First-principles data

amorphous InGaZnO4, Zn atom (bonded to 4 O; 3.68 Å from the defect) at interstitial H (charge -1; as H on metal; nearest metals Zn at 1.7 Å, Zn at 1.7 Å, Zn at 2.6 Å, Zn at 2.8 Å and Zn at 3.3 Å) by LAK on r²SCAN geometries (remark: such values missed their lab check; a learned potential made the glass; usually not the lowest form at this charge; includes a lasting rearrangement of the glass) -> C_Q (e²qQ/h) of ⁶⁷Zn -20.1 MHz